Computed values

| Formula | Functional | Spacing [Å] |
|---|---|---|
| Al2O3(0001) (corundum type) covered by Ag(111) | r2SCAN+rVV10 | 2.30 |
| wurtzite-structured AlN(11−20) covered by Cu(111) | r2SCAN+rVV10 | 2.03 |
| lithium niobate-structured LiNbO3(11−20) covered by CuZn(110) | r2SCAN+rVV10 | 1.76 |
| Ru(0001) on C(0001) (graphite structure) | r2SCAN+rVV10 | 2.22 |